Simulation summary

Within r2SCAN meta-GGA, vanadium at the W position in TiWAl6 [P4/mmm, no. 123] (substituted fraction x = 1/4) is found to have a substitution energy of -0.7 eV. Within PBE+D3(BJ), a sheet of ordered InTe0.5Se0.5 [R3m, no. 160] (layer count 2) is found to have a mean distance to the nearest neighbour of 2.752 Å, a height between the outermost atoms of 13.99 Å and a mean spacing of the layers of 8.510 Å. Within DFT-LDA, ordered Sn0.25Ge0.75I2 [R-3m, no. 166] is found to have a mean electron effective mass of 0.28 electron masses. Within GGA-PBEsol, a neutral Cu-on-In antisite in Cu2InAlO4 [P-3m1] (32-atom cell) is found to have a mean outward shift of the defect site's first shell of neighbours of -0.085 Å and a largest shift of a host atom of 0.087 Å. baddeleyite-type HfO2(010) (film thickness 10.3 Å) was studied in HSE06@PBE, where its ionization potential equals 4.7 eV. Within MACE-MPA-0 (machine-learned potential), Cs2TeSe2 [Cmc2_1, no. 36] is found to have a bulk modulus of 11 GPa. Within r2SCAN meta-GGA, ordered Mg0.25Cd0.75S(010) [P2_1/m, no. 11] (film thickness 7.6 Å) is found to have an electron affinity of 4.4 eV. Within GGA-PBEsol, LiPt(11-20) [P-6m2, no. 187] (film thickness 4.1 Å) (remark: doubtful) is found to have a density of states within about 0.2 eV of the Fermi level of 0.875 states/eV per atom. Within r2SCAN meta-GGA, TaN(10-10) [P-62m, no. 189] (film thickness 10.6 Å) (remark: doubtful: it includes the strain energy of another functional's geometry) is found to have a surface energy of 3.5 J/m². Within GGA-PBEsol, Li6Ta2NbO6 [P-31m, no. 162] is found to have a density of 7.356 g/cm³, a mean distance to the nearest neighbour of 1.901 Å, a lattice constant a of 5.078 Å, a lattice constant c of 5.988 Å, a mean distance from Ta to its 6 nearest neighbours of 2.292 Å and a mean distance from Nb to its 6 nearest neighbours of 2.313 Å. The (010) surface of HfTiN2 [Pmmn] (4.4 Å film) was studied in DFT-LDA, where its work function equals 2.5 eV. Within GGA-PBE, InGaAlN3 [P3m1, no. 156] is found to have a shear modulus (Hill average) of 81.34 GPa, a Young's modulus (Hill average) of 207.7 GPa, an elastic constant C11 of 282.2 GPa, an elastic constant C12 of 94.12 GPa and an elastic constant C13 of 76.50 GPa. Mg2ZnO3(001) [Immm, no. 71] (film thickness 13.6 Å) was studied in HSE06 hybrid DFT, where its ionization potential equals 5.3 eV. Within r2SCAN meta-GGA, TaWMo(010) [Amm2, no. 38] (film thickness 4.5 Å) is found to have a work function of 4.6 eV. Within PBE0@PBE, phase III KNO3(11-20) (film thickness 8.3 Å) is found to have an ionization potential of 7.9 eV. A neutral Ge vacancy in Ti2SiGe [P2/m] (24-atom cell) was studied in GGA-PBEsol, where its density of states within about 0.4 eV of the Fermi level equals 0.744 states/eV per atom. Be2Al3GaO8 [Pm, no. 6] was studied in GGA-PBE, where its volume equals 11 Å³ per atom. Within RPBE, a neutral O interstitial in WO3 [P4/nmm] (32-atom cell, O-rich) (remark: doubtful: it includes the strain energy of another functional's geometry) is found to have a formation energy of 3.6 eV. Within rSCAN, LaCu2Si2(100) [I4/mmm, no. 139] (film thickness 4.1 Å) is found to have a density of states within about 0.2 eV of the Fermi level of 0.367 states/eV per atom. Within r2SCAN meta-GGA, a neutral Al interstitial in ordered Ga0.5Al0.5N [P3m1, no. 156] (biaxially strained by +2% in the (0001) plane, supercell of 32 atoms, pure-element chemical potentials) is found to have a formation energy of 7.6 eV. Within r2SCAN meta-GGA, the (110) surface of half-Heusler NiMnSb [F-43m] (10.3 Å film) is found to have a net magnetic moment of 1.4 μB per atom. Hf2TiZrO8 [P-42m, no. 111] was studied in SevenNet-l3i5 (machine-learned potential) (remark: doubtful: the cell and its end members may not have kept one structure), where its energy of mixing from Hf3ZrO8 and Ti3ZrO8 in the P-42m structure equals -28.59 meV/atom. Se3S [Im-3m, no. 229] was studied in GGA-PBEsol, where its formation energy equals 0.2 eV per atom. Within PET-MAD-S 1.6 (machine-learned potential), the neutral H interstitial in Sn2Si5Ge7 [Imm2, no. 44] (28-atom supercell, elemental reference states) is found to have a formation energy of 1.5 eV. Within GGA-PBEsol, HfSiC2(11-20) [P3m1, no. 156] (film thickness 6.7 Å) (remark: doubtful: it includes the strain energy of another functional's geometry) is found to have a surface energy of 1.7 J/m². Hg5Se2Te3 [R3m] was studied in Stillinger-Weber (force field), where its lowest optical phonon at the zone centre (negative if imaginary) equals 22.41 cm⁻¹. As substituting for Pb in TaPbSe2 [P-6m2] (25% As) was studied in revTPSS, where its density of states within about 0.4 eV of the Fermi level equals 0.325 states/eV per atom. Within GGA-PBEsol, Te at the As position (site 1 of 2) in ordered InP0.25As0.75 [Pmm2, no. 25] (substituted fraction x = 1/12) is found to have a substitution energy of 0.5 eV. Within r2SCAN meta-GGA, Sn at the Ge position in B20 CoGe (substituted fraction x = 1/16) (remark: doubtful: it includes the strain energy of another functional's geometry) is found to have a substitution energy of 0.9 eV. NbS(11-20) [P-6m2, no. 187] (film thickness 4.9 Å) was studied in r2SCAN meta-GGA, where its surface energy equals 1.0 J/m². Within r2SCAN meta-GGA, a neutral Si vacancy (next to 1 Mo, 5 Si, 3 Ta and 1 W) in TaWMoSi6 [Fmm2] (27-atom cell) is found to have a mean outward shift of the defect site's first shell of neighbours of 0.010 Å and a largest shift of a host atom of 0.073 Å. A (010) film of CoB (around 11 Å in thickness) was studied in GGA-PBEsol, where its work function equals 5.2 eV.